{"formula": "In4Al2AsSb5", "sg": "P3m1", "xc": "r2SCAN", "remark": "without LO-TO splitting", "highest-frequency Γ mode without LO–TO splitting [cm-1]": 318}
{"formula": "ZrSb2", "sg": "I4/mcm", "xc": "HSEsol", "remark": "without LO-TO splitting", "highest-frequency Γ mode without LO–TO splitting [cm-1]": 270}
{"formula": "MoCu4Al3", "sg": "P4/mmm", "xc": "PBEsol", "remark": "without LO-TO splitting", "highest-frequency Γ mode without LO–TO splitting [cm-1]": 363}
{"formula": "TiNbMo6", "sg": "P4/mmm", "xc": "PBEsol", "remark": "without LO-TO splitting", "highest-frequency Γ mode without LO–TO splitting [cm-1]": 299}
{"formula": "GaAl3Sb3As", "sg": "R3m", "xc": "PBEsol", "remark": "without LO-TO splitting", "highest-frequency Γ mode without LO–TO splitting [cm-1]": 351}
{"formula": "Re4S4Te3Se", "sg": "R3m", "case": "-0.5% biaxial strain parallel to (0001)", "xc": "r2SCAN", "remark": "without LO-TO splitting", "highest-frequency Γ mode without LO–TO splitting [cm-1]": 459}
{"formula": "Na2Al2OSe3", "sg": "C2", "xc": "PBEsol", "remark": "without LO-TO splitting", "highest-frequency Γ mode without LO–TO splitting [cm-1]": 761}
{"formula": "CoNi2Cd3", "sg": "P4/mmm", "case": "on the lattice of CoNi2Ga3", "xc": "PBEsol", "remark": "without LO-TO splitting", "highest-frequency Γ mode without LO–TO splitting [cm-1]": 324}